Computed values

bare W(110) versus amorphous Si3N4 with 4.3 NH2 and 4.3 NH per nm², initial uptake of bis(cyclopentadienyl)dimethylhafnium after the inhibitor acetic acid (100 Pa; a layer with a one-molecule gap in each cell wherever it stays), precursor at 10 Pa
functional: transition-state theory on r²SCAN+rVV10 (no better than guessing on published processes)
remark: this method missed its lab check on sticking probabilities; first steps on ideal surfaces, not a film's selectivity; one patch of a glass that a learned potential made; the slab has a lower form; this approach missed its lab check on selectivity; uptake on Si3N4 may be too low; uptake on W(110) may be too low
log10 of the uptake rate on W(110) over that on Si3N4 (150 °C): -29.8
log10 of the uptake rate on W(110) over that on Si3N4 (250 °C): -24.2
log10 of the uptake rate on W(110) over that on Si3N4 (350 °C): -20.4